Calculated properties

* rutile SnO2 (P42/mnm), interstitial O, charge 0, C2 symmetry: r2SCAN d(O–O) at the defect 1.494 Å, total spin moment m_spin 0 μ_B